Simulation summary

When W3ReS6Se2 [P3m1, trigonal] is calculated with LAK (remark: doubtful: it includes the strain energy of another functional's geometry), the energy of mixing from W2S3Se and Re2S3Se in the P3m1 structure is -7.965 meV/atom.